{"formula": "monoclinic HfO2(001) on amorphous SiO2", "case": "O vacancy (charge +2; 1.8 Å into the monoclinic HfO2 from the interface; nearest its centre are O at 1.5 Å, O at 2.2 Å and Hf at 2.2 Å) in a stack", "xc": "PBEsol on HSE06 geometries", "remark": "atoms' shifts narrowly missed their lab check; one small model of the interface; atoms move off their sites", "defect-induced O 1s core-level binding-energy shift without final-state effects, for an individual atom 1.5 Å from the defect centre [eV]": 1.88, "change in O 1s binding energy on introducing the defect (initial-state model, single atom, lower in value of 2 kinds of site 2.2 Å from the defect centre) [eV]": 0.82, "defect-induced initial-state O 1s binding-energy shift for one atom 2.2 Å from the defect center (higher-valued of 2 site types at that distance) [eV]": 1.19, "defect-induced Hf 4f core-level binding-energy shift without final-state effects, for an individual atom 2.2 Å from the defect centre [eV]": 0.78, "defect-induced Hf 4f core-level binding-energy shift without final-state effects, for an individual atom 2.3 Å from the defect centre [eV]": 1.25, "defect-induced Hf 4f core-level binding-energy shift without final-state effects, for an individual atom 2.4 Å from the defect centre [eV]": 0.61}